DFT results

HSE06-D3(BJ)//r2SCAN+rVV10 gives the reaction La(NMe2)2* + F* → La vacancy + LaF(NMe2)2(g) at a top La atom (originally bonded to 9 F) on LaF3(0001) (1.33 nm² cell) (remark: not checked against measurements; a state may be metastable) a desorption energy of the etching product of 5.48 eV.
rev-vdW-DF2 gives the reaction CH3CH2C(O)CCCHCHCH* + O* → CH3CH2C(O)CCCHCHC* + OH* on Mo(321) (remark: not checked against measurements) a ΔE_rxn (species adsorbed separately) of 0.24 eV.
r2SCAN+rVV10 on rescaled r2SCAN geometries gives an I_i center in cubic ScAl3 in Pm-3m, cubic (most stable site, I takes a site of Al and pushes that atom out, I next to 10 Al and 4 Sc, host Al displaced off the lattice sites, I taken from HI with release of H2) (remark: not checked against measurements; the small cell strains the interstitial, raising its energy) a solution energy without ZPE correction of 5.42 eV and an E_sol incl. r2SCAN ZPE of 5.43 eV.
ωB97X-D3(BJ) gives gaseous Ru(NMe2) (name: (dimethylamido)ruthenium) a ruthenium–nitrogen distance of 1.889 Å.
harmonic transition-state theory on optB88-vdW//rev-vdW-DF2 gives the reaction CO* → C* + O* on Rh(111) precovered with 4.0 CHC per nm² (A = 1.01 nm²) (remark: the same calculation in rev-vdW-DF2 missed its lab check on clean surfaces' barriers; the barrier may be too high, as the path starts above the reactants' lowest state; the surface itself rearranges; the layer rearranges into a higher form than its reference, and a lower one may exist) a log10 of the reactive uptake coefficient at 300 °C, excluding site blocking by the layer of -16.2.
PBEsol ΔSCF on HSE06 geometries gives an O atom (bonded to 3 Ga at 1.92 to 2.23 Å and 1 Al at 1.94 Å; 0.1 Å from the defect's centre; 1.4 Å into the Al0.25Ga0.75N from the interface at the Ga face (0001) of Al0.25Ga0.75N) at an N vacancy (charge +3; 1.5 Å into the Al0.25Ga0.75N from the interface at the Ga face (0001) of Al0.25Ga0.75N) in a stack of Al2O3/Al0.25Ga0.75N(0001) (remark: atoms' shifts narrowly missed their lab check; one small model of the interface; the glass has partly ordered; includes a wider rearrangement of the stack; atoms move off their sites; includes this model's interface dipole; not converged with the cell's size) an O 1s CLS vs. mean BE inside defect-free a-Al2O3 of 1.84 eV and an O 1s core-level shift in the initial-state approximation, relative to the average for atoms inside the amorphous Al2O3 in the absence of the defect of 3.03 eV.
B3LYP-D4/C-PCM gives the aqueous cleavage of the Ti-N bond of Ti(OOH)(OH)2-NHTi(OH)3 (a cluster model of titanium nitride in peroxide) by HF (explicit solvation by 3 further H2O, 1 mol dm⁻³ etchant, mechanism in which the metal first coordinates the new ligand) (remark: this method missed its lab check; the metal has fewer neighbors than in many solids, so may react far more easily than its film; the metal may hold too few waters; ωB97M-V's barriers on metals are below measured ones; forms with a further bridge, which can be much lower, were left out) a free-energy increase ΔG at 25 °C between the two states identified by ωB97M-V as setting the barrier of 20.6 kJ/mol.
r2SCAN+rVV10 gives the band of the symmetric Hf-Cl stretch of Cl bonded to Hf (one mode per cell) at the reacting site after the step Ge-H* + HfCl4 → Ge-HfCl3* + HCl on (2×1)-reconstructed Ge(100) surface with each dimer atom capped by a single H (simulation cell of 1.3 nm²) (remark: not checked against measurements; this method's intensities are noisy on Si and Ge, and weak ones by twofold or more; the product may have lower forms) an infrared band strength per cell for out-of-plane polarisation of 14 km/mol.
detailed balance with unit sticking on RPBE//rev-vdW-DF2 gives C2H4 on the Si/Ti-terminated C54 TiSi2(131) surface (a < b < c setting) (remark: the same calculation in rev-vdW-DF2 missed its lab check on binding energies) a log10 of the desorption rate constant in s⁻¹ at 200 °C of 11.0, a log10 of the desorption rate constant in s⁻¹ at 300 °C of 12.1 and a log10 of the desorption rate constant in s⁻¹ at 400 °C of 12.8.
optB88-vdW on rev-vdW-DF2 geometries predicts that an ordered monolayer of the carboxylic acid C13H10O2 (R-COOH → RCOO* + ½ H2, R = biphenyl-4-yl) on (0001) face of bare ruthenium (packing density 4.54 molecules/nm², 2 per supercell) (remark: this kind of calculation missed its lab check; such changes were mostly too negative; noisy by about 0.05 eV) has a work function shift ΔΦ on coating of -1.96 eV.
ωB97M-V/SMD//B3LYP-D4 predicts that the aqueous cleavage of the Ga-O bond of Ga(OH)F(H2O)-OGa(OH)2(H2O) (a cluster model of Ga2O3) by acid hydrolysis with H3O⁺ (3 further explicit waters, etchant at 1 mol/L, hydrolysis) (remark: this method missed its lab check; the metal has fewer neighbors than in many solids, so may react far more easily than its film; the metal may hold too few waters; ωB97M-V's barriers on metals are below measured ones; forms with a further bridge, which can be much lower, were left out) has a largest free energy barrier at 25 °C measured from the reactants or any preceding minimum of 36.4 kJ/mol and a log₁₀(k_TST/s⁻¹) per bond (25 °C, [etchant] = 1 M) of 6.4.
r2SCAN+rVV10 predicts that ZrCp(NMe2)3 adsorbed on bare amorphous InGaZnO4 (undissociated, 0.86 molecules/nm²) (remark: one small patch, and a learned potential made the glass; at best metastable, as a reacted form is lower in r2SCAN+rVV10) has a surface distortion energy of 1.52 eV, an adsorbate strain energy (distortion/interaction analysis) of 1.93 eV, an interaction energy of adsorbate and substrate frozen in their adsorbed geometries of -7.13 eV and a ΔE_c,nl on adsorption (nonlocal dispersion term) of -1.01 eV.
LDA gives Mg/Hf co-substituted wurtzite AlN with cation-site fractions of 25% Mg and 25% Hf (cell and ions relaxed to zero stress, single Al24Mg12Hf12N48 SQS cell) (remark: the same calculation in r2SCAN+rVV10 missed its lab check) an electromechanical coupling factor kt² of 41.0 %.
ωB97M-V/SMD//B3LYP-D4 with 12 explicit outer waters predicts that aqueous [CoCl(OH)(H2O)4]⁺ (octahedral, singlet) (remark: a species may have a lower form) has a total IAO charge of the explicit outer hydration shell of 0.41 e.
r2SCAN+rVV10 gives a parallel bilayer of BN in Ab Ab stacking (biaxial strain of -4%, stacking sequence read from the bottom up, capital letters denote anions) (remark: not checked against measurements) an energy relative to Ab Bc stacking of 24.75 meV per unit cell and a vdW gap d_vdW (atomic plane to atomic plane) of 3.530 Å.
LDA predicts that perovskite BaTiO3 with 5 Ca for Ba in 8 formula units (one quasi-random cell, stress-free, space group Pmm2, pseudocubic axes a ≤ b ≤ c, single domain at 0 K and fixed strain) (remark: the same calculation in r2SCAN+rVV10 missed its lab check; the perovskite cell's tilts and polarity may come from its cation order; the cell is polar, so this may be a frozen ferroelectric's response) has an effective dielectric constant along the a axis over a ±1 MV/cm field range of 138, an induced polarization along the a axis at E = 1 MV/cm of 12.09 μC cm⁻² and a dielectric energy density under a field of 1 MV/cm applied along a of 5.46 J/cm³.
ωB97M-V/SMD//B3LYP-D4 predicts that Ge–H oxidation in Ge(SiH3)2(OH)–H (SiGe model cluster) by HO2⁻(aq) (with 3 extra water molecules treated explicitly, 1 mol L⁻¹ etchant, oxidation via a multistep mechanism) (remark: this method missed its lab check) has an electronic energy of the reactant complex relative to the isolated reactants of -30.1 kJ/mol, an electronic energy of the intermediate (IM, adduct) relative to the separated-reactant asymptote of -41.8 kJ/mol and an E_elec(PC) rel. to isolated reactants of -420.1 kJ/mol.
ωB97M-V//r2SCAN+rVV10 gives the reaction O-H* + HBpin → O-B(pin)* + H2 (HBpin = pinacolborane) on methylated amorphous SiO2 (a model of SiOCH), with 2.8 Si-CH3 and 1.4 OH per nm² (1.45 nm² cell) (remark: r2SCAN+rVV10 missed its lab check on barriers; one patch of a glass that a learned potential made; the slab may have a lower form) an activation energy from the adsorbed state of 1.87 eV and a transition-state energy relative to the separated reactants of 1.04 eV.
DD-PBE0 on HSE06 geometries predicts that a vacancy of In in zinc-blende InP in F-43m (charge 0, spin 1/2, about Cs symmetry, nucleus: P with 4 In at 2.55 to 2.59 Å, 2.59 Å from the atom with the most spin) (remark: a lower, rearranged state exists; the state is in doubt) has a N↑ − N↓ in the atom's Voronoi cell of 0.062 electrons.
one-shot HSE06 on r2SCAN+rVV10 orbitals and geometries gives an unsupported (110) nanosheet comprising 6 cationic layers of t-Hf0.5Zr0.5O2 (P42/nmc) (indexed with a = 3.6 Å, b = 3.6 Å, c = 5.2 Å, alternating Hf/Zr layers, coverage of 2 H2O per 26 Å² surface cell on each side) (remark: not checked against measurements; it may have no barrier to the lower form; sensitive to the arrangement of H; only metastable; the k-mesh can miss a band edge) an electron affinity measured from the bulk E_C to the mean of the two surface vacuum levels of 0.72 eV.
r2SCAN-D4//ωB97X-D3(BJ) predicts that the gas-phase dissociative electron attachment e⁻ + FeOBr → FeBr + O⁻ (remark: not checked against measurements; a ground state's spin is unsure) has a thermochemical onset at 0 K of 3.62 eV.
RPBE//r2SCAN+rVV10 gives the etch reaction CaF2(s) + Hacac(g) → CaF(acac)(g) + HF(g) of bulk CaF2 in Fm-3m (remark: only r2SCAN+rVV10 has a lab check's verdict) an overall reaction energy per removed atom of 2.73 eV.
ωB97M-V/SMD//B3LYP-D4 gives Ge–O bond cleavage in Ge(OH)F2-OGe(OH)3 (a cluster model of GeO2) by HF in aqueous solution (3 extra explicit H2O, [etchant] = 1 M, associative pathway) (remark: this method missed its lab check) a gas-phase electronic energy component of the Gibbs free energy of activation at 25 °C of 10.8 kJ/mol, a continuum solvation correction ΔΔG_solv to the free-energy barrier at 25 °C of 30.8 kJ/mol, a zero-point energy contribution to the Gibbs free energy of activation at 25 °C of -1.1 kJ/mol, a thermal enthalpy contribution to the Gibbs free energy of activation at 25 °C of -2.8 kJ/mol and an entropic barrier −TΔS‡ at 25 °C of 4.9 kJ/mol.
r²SCAN predicts that a Rh_Ga center in GaN (spin state with total moment 1 μB for defect charge +1 and 2 μB for defect charge 0) (remark: such values missed their lab check) has a full width at half maximum of the emission band at 0 K for electron capture at charge +1 of 0.41 eV and a photoluminescence linewidth at 0 K for recombination of a valence-band hole with the defect in charge state 0 of 0.38 eV.